PBEsol run on Al solute at the Σ13(510)[001] symmetric tilt grain boundary of fcc Cu, with 1.02 solute atoms per square nanometre (remark: the same calculation in r2SCAN missed its lab check) finished: segregation energy from its most stable site in bulk Cu (negative if bound) (most stable site) = -0.25 eV